| Compound | Functional | Distance to the nearest Co atom (at the easiest hop's saddle) [Å] | Height above the clean surface's outermost atom (at the easiest hop's saddle) [Å] | Bader charge (at the easiest hop's saddle) [e] | Magnitude of its Hirshfeld spin moment (at the easiest hop's saddle) [μB] |
|---|---|---|---|---|---|
| single Ru adatom on Co(0001) with both in-plane lattice constants reduced by 3% | RPBE | 2.32 | 1.87 | -0.07 | 2.12 |